Calculated properties

PBE gives CoNiAs2(10-10) (No. 164) (9.4 Å slab) a density of states within about 0.2 eV of the Fermi energy of 0.651 states/eV per atom. r²SCAN gives W2Mo (No. 65) a density of states within about 0.2 eV of the Fermi energy of 0.463 states/eV per atom. rVV10 predicts that rutile-type IrO2(001) (4.8 Å slab) has a density of states within about 0.2 eV of the Fermi energy of 1.091 states/eV per atom. WC gives RhAl3 (No. 221) a density of states within about 0.2 eV of the Fermi energy of 0.315 states/eV per atom. PBE gives ordered Ga0.5Al0.5 (No. 166) a density of states within about 0.2 eV of the Fermi energy of 0.408 states/eV per atom and an average electron speed at the Fermi level of 14.17 10⁵ m/s. PW91 predicts that a (110) film of AlRu (about 8 Å thick, with Zr for the outermost Al) has a density of states within about 0.2 eV of the Fermi energy of 0.726 states/eV per atom. PBEsol predicts that MnFeGaAs (No. 4) has a density of states within about 0.2 eV of the Fermi energy of 0.661 states/eV per atom, a degree of spin polarisation around E_F of -54.82 % and a largest atomic spin magnetic moment of 1.841 μB. PBE gives FeCoB2(100) (No. 31) (6.0 Å slab) a density of states within about 0.2 eV of the Fermi energy of 0.639 states/eV per atom, a degree of spin polarisation around E_F of -48.02 % and a largest atomic spin magnetic moment of 1.839 μB.